Computed values

crystal & space group & case & functional & result \\
\hline
SnSi3 & Pmmn & - & DFT-LDA & volume per atom 22.5 Å3/atom \\
Cd2MgHg2ZnS6 & Cm & -3% biaxial strain in the (001) plane & GGA-PBEsol & lowest zone-centre optic mode frequency (negative when imaginary) 19.12 1/cm \\
monoclinic ordered Cd$_{0.75}$Zn$_{0.25}$S$_{0.75}$Se$_{0.25}$ & Pm & - & DFT-LDA & reciprocal of the direction-averaged inverse hole effective mass 0.277 m0 \\
tetragonal CaMgRh$_{2}$N$_{2}$ & P4/mmm & - & PBEsol+DMFT & maximum long-time d-shell magnetic moment in the paramagnetic phase 0.092 μ_B; maximum equal-time d-shell moment 1.243 μ_B; quasi-particle mass in units of the bare band mass 1.125 \\
monoclinic ordered YHf$_{0.25}$Zr$_{0.75}$Sb & C2/m & - & GGA-PBEsol & B$_{0}$ 89 GPa \\
orthorhombic Ca4Co2NiPtN4 & Fmmm, orthorhombic & - & DFT-LDA & volume per atom 14.3 Å3/atom \\
NbCoNiSi2 & I-4m2 & - & PET-OMat-S (machine-learned potential) & Voigt–Reuss–Hill shear modulus 88.47 GPa; aggregate Young's modulus Y (VRH) 230.2 GPa; C$_{11}$ 280.2 GPa; C$_{12}$ 146.8 GPa; C$_{13}$ 143.6 GPa; C$_{33}$ 306.5 GPa \\
trigonal MgZn$_{2}$P$_{2}$ & P$\bar{3}$m1 & - & PBEsol+D3(BJ) & computed direct band gap 1.363 eV \\
monoclinic KCu$_{3}$O$_{2}$ & P2 & - & GGA-PBEsol & conduction-band effective mass 1.26 m0 \\
tetragonal CaHfIr$_{2}$Al & I$\bar{4}$m2 & - & r2SCAN meta-GGA & volume per atom 20.0 Å3/atom \\
tetragonal CaCu$_{2}$GeSi & I4mm & - & GGA-PBEsol & basal-plane ρλ 14.05 10⁻¹⁶ Ω m²; ρλ product along [001] 9.477 10⁻¹⁶ Ω m²; isotropic Poisson ratio (VRH) 0.272; longitudinal wave velocity of the polycrystalline aggregate 5.485 km s⁻¹; transverse wave speed c$_{T}$ in a polycrystalline solid 3.072 km s⁻¹; Θ$_{D}$ (elastic) 401.4 K \\
monoclinic Rb$_{2}$ZrClI$_{3}$Br$_{2}$ & Cm & +3% [001] uniaxial strain & HSE06 hybrid DFT & computed band-gap energy 2.95 eV \\
trigonal B$_{2}$Al$_{4}$AsSb$_{5}$ & P3m1 & - & r2SCAN meta-GGA & ΔE$_{f}$ 0.03 eV atom⁻¹ \\
A15 Nb$_{3}$Sn & Pm$\bar{3}$n & -2% [111] uniaxial strain & HSE06 hybrid DFT & DOS near E$_{F}$ (about ±0.2 eV) 1.033 states/eV per atom; axial stress under uniaxial loading (tensile positive) 0.088 GPa \\
tetragonal LiBrF$_{4}$ & I$\bar{4}$ & - & GGA-PBEsol & B$_{0}$ 8 GPa \\
tetragonal Ni$_{6}$SnAs & P4/mmm & - & HSE12s & DOS near E$_{F}$ (about ±0.2 eV) 0.392 states/eV per atom \\
hexagonal ScCuSi & P$\bar{6}$2m & - & SevenNet-l3i5 (machine-learned potential) & volume per atom 15.6 Å3/atom \\
tetragonal LaCoGa$_{3}$ & I4mm & cell parameters taken from LaCoSi$_{3}$ & GGA-PBEsol & DOS near E$_{F}$ (about ±0.2 eV) 0.748 states/eV per atom; Drude ħω_p (rms average over x, y and z) 4.307 eV; in-plane Drude plasma frequency 4.700 eV; unscreened plasma frequency along c 3.387 eV; directionally averaged resistivity–mean free path product 10.63 10⁻¹⁶ Ω m²; basal-plane ρλ 8.735 10⁻¹⁶ Ω m² \\
rhombohedral KN$_{3}$ & R$\bar{3}$m & - & GGA-PBEsol & Θ$_{D}$ (elastic) 200.2 K \\
trigonal AlSiCN & P3m1 & - & GGA-PBEsol & volume per atom 10.4 Å3/atom \\
monoclinic Li$_{3}$BrICl & Cc & - & r2SCAN meta-GGA & crystallographic density D$_{x}$ 2.825 g cm⁻³; average nearest-neighbor distance 2.470 angstrom; a-axis lattice constant 7.261 angstrom; lattice parameter b 12.51 angstrom; c 7.225 angstrom; lattice parameter β (conventional cell) 109.6 deg \\
trigonal Ba$_{3}$SrNb$_{2}$O$_{9}$ & P$\bar{3}$m1 & biaxially strained by +1.2% in the (0001) plane & r2SCAN meta-GGA & strain energy 2.577 meV atom⁻¹; average of the two in-plane principal stresses (tension taken as positive) 2.206 GPa \\
trigonal Mg$_{2}$Zn$_{4}$Se$_{5}$Te & P3m1 & - & r2SCAN meta-GGA & volume per atom 24.9 Å3/atom \\
monoclinic AsP$_{5}$ & Cm & - & PET-MAD-S 1.6+D3(BJ) (machine-learned potential) & ΔE$_{f}$ 0.04 eV atom⁻¹ \\